ωB97M-V/C-PCM//B3LYP-D4 predicts that the aqueous cleavage of the Si-O bond of Si(OSiH3)2(CH3)-OSiH3 (a cluster model of a low-k organosilicate) by water (helped by HF) (3 further explicit waters, etchant at 1 mol/L, direct path with no adduct) (remark: this method missed its lab check) has a reactant-complex free energy at 25 °C, referenced to the free reactants of 39.4 kJ/mol, a transition-state free energy relative to infinitely separated reactants at 25 °C (new Si–O bond forms as old Si–O bond breaks, with 5 H transfers) of 114.5 kJ/mol and a Gibbs free energy of the product complex relative to the separated reactants at 25 °C of 48.0 kJ/mol.
r²SCAN-D4/SMD//B3LYP-D4 predicts that the breaking of the Si-O bond in a cluster model of SiO₂, Si(OH)₃-OSiF₃, on reaction with H₃PO₄ in the aqueous phase (1 M etchant, 3 more waters treated explicitly, associative channel) (remark: this method missed its lab check) has a reactant-complex free energy at 25 °C, referenced to the free reactants of 7.6 kJ/mol, a Gibbs free energy of the first transition state (Si-O bond formation) relative to the separated reactants at 25 °C of 48.1 kJ/mol, a Gibbs free energy of the intermediate (adduct) relative to the separated reactants at 25 °C of 27.3 kJ/mol, a ΔG‡ of the second TS (Si–O scission with H transfer, 25 °C) measured from the separated reactants of 60.4 kJ/mol and a Gibbs free energy of the product complex relative to the separated reactants at 25 °C of 13.4 kJ/mol.
ωB97M-V/C-PCM//B3LYP-D4 gives aqueous Si-Si bond oxidation by H₂O₂ with added NH₃ in the SiH₂(SiH₃)-SiH₃ cluster used to model silicon (3 extra explicit H2O, preassociated etchant at 1 mol/L, multistep oxidation) (remark: this method missed its lab check) a reactant-complex free energy at 25 °C, referenced to the free reactants of 37.3 kJ/mol, a Gibbs free energy difference ΔG at 25 °C of transition state 1 (Si-O formation accompanied by H transfer) with respect to the sum of the isolated reactants of 68.1 kJ/mol, a Gibbs free energy of the intermediate (adduct) relative to the separated reactants at 25 °C of 61.8 kJ/mol, a G_rel of TS2 (Si–O formation, Si–Si and O–O scission, 25 °C, zero at isolated reactants) of 90.6 kJ/mol and a Gibbs free energy of the product complex relative to the separated reactants at 25 °C of -459.5 kJ/mol.
r²SCAN-D4/SMD//B3LYP-D4 gives the Si-O bond-breaking step in wet etching of low-k SiCOH (modeled by the Si(OSiH₃)₂(CH₃)-OSiH₃ cluster) by aqueous OH⁻ (1 M etchant, 3 more waters treated explicitly, associative channel) (remark: this method missed its lab check) a reactant-complex free energy at 25 °C, referenced to the free reactants of 39.0 kJ/mol, a Gibbs free energy of the first transition state (Si-O bond formation) relative to the separated reactants at 25 °C of 55.1 kJ/mol, a Gibbs free energy of the intermediate (adduct) relative to the separated reactants at 25 °C of 26.0 kJ/mol, a ΔG_TS2 relative to the free reactants (Si-O breaking, T = 25 °C) of 39.5 kJ/mol and a Gibbs free energy of the product complex relative to the separated reactants at 25 °C of -7.8 kJ/mol.
PBE0-D3(BJ)/SMD//B3LYP-D4 predicts that the Si-C bond-breaking step in wet etching of low-k SiCOH (modeled by the SiF₃-CH₃ cluster) by aqueous NH₂O⁻ (1 M etchant, 3 more waters treated explicitly, associative channel) (remark: this method missed its lab check) has a reactant-complex free energy at 25 °C, referenced to the free reactants of 30.7 kJ/mol, a Gibbs free energy difference ΔG at 25 °C of transition state 1 (Si-O formation accompanied by H transfer) with respect to the sum of the isolated reactants of 35.3 kJ/mol, a Gibbs free energy at 25 °C of adduct intermediate Int1 referenced to the infinitely separated reactants of -49.4 kJ/mol, a Gibbs free energy ΔG at 25 °C of the second transition state, in which the Si–O bond forms and hydrogen is transferred, referenced to infinitely separated reactants of 82.2 kJ/mol, a Gibbs free energy of the second intermediate (adduct) relative to the separated reactants at 25 °C of -9.5 kJ/mol and a Gibbs energy of the third transition state relative to the separated reactants (Si-C breaks and H transfer, 25 °C) of 57.0 kJ/mol.
ωB97M-V/SMD//B3LYP-D4 gives F⁻-mediated splitting of Si(GeH₃)(OH)₂-GeH₃ (SiGe model cluster) at its Si–Ge bond under aqueous conditions (1 M etchant, 3 more waters treated explicitly, associative channel) (remark: this method missed its lab check) a reactant-complex free energy at 25 °C, referenced to the free reactants of 18.0 kJ/mol, a Gibbs free energy of the first transition state (Si-F bond formation) relative to the separated reactants at 25 °C of 41.2 kJ/mol, a Gibbs free energy at 25 °C of adduct intermediate Int1 referenced to the infinitely separated reactants of 20.0 kJ/mol, a ΔG_TS2 relative to the free reactants (Si-Ge breaking, T = 25 °C) of 23.3 kJ/mol, a Gibbs free energy change at 25 °C from the separated reactants to the second intermediate, with the bond broken and a new group bonded to the central atom of 5.4 kJ/mol and a Gibbs free energy of TS3 (H transfer) relative to the separated reactants at 25 °C of 14.4 kJ/mol.
ωB97M-V/C-PCM//B3LYP-D4 gives the aqueous cleavage of the In-O bond of In(OH)2(H2O)-OZn(OH)(H2O)2 (a cluster model of an oxide of In, Ga, Zn or Sn, such as IGZO or ITO) by oxalic acid (3 additional explicit H₂O, etchant at 1 mol L⁻¹, path starting with binding of the new group at the metal center) (remark: this method missed its lab check; includes the metal's uptake of water; the metal may hold too few waters; forms with a further bridge, which can be much lower, were left out) a reactant-complex free energy at 25 °C, referenced to the free reactants of -66.8 kJ/mol, a Gibbs free energy of the first transition state (In-O bond formation) relative to the separated reactants at 25 °C of -45.1 kJ/mol, a G(first intermediate) − G(separated reactants) at 25 °C (intermediate with the bond intact and a new non-water group on the metal) of -83.9 kJ/mol, a Gibbs energy of the In–O bond-forming transition state (TS2) at 25 °C measured from the reactants at infinite separation of -46.8 kJ/mol, a ΔG of the second intermediate vs. separated reactants (bond intact, new ligand other than H2O on the metal, 25 °C) of -106.4 kJ/mol and a ΔG(separated reactants → In-O cleavage TS3) at 25 °C of -57.6 kJ/mol.
ωB97M-V/SMD//B3LYP-D4 predicts that the aqueous cleavage of the Si-O bond of Si(OH)3-OSiF3 (a cluster model of SiO2) by F⁻ (3 further explicit waters, etchant at 1 mol/L, associative path) (remark: this method missed its lab check) has a reactant-complex free energy at 25 °C, referenced to the free reactants of 8.2 kJ/mol, a Gibbs free energy of the first transition state (Si-F bond formation) relative to the separated reactants at 25 °C of 24.4 kJ/mol, a Gibbs free energy of the intermediate (adduct) relative to the separated reactants at 25 °C of -2.4 kJ/mol, a ΔG_TS2 relative to the free reactants (Si-O breaking, T = 25 °C) of 21.9 kJ/mol and a Gibbs free energy of the product complex relative to the separated reactants at 25 °C of -9.7 kJ/mol.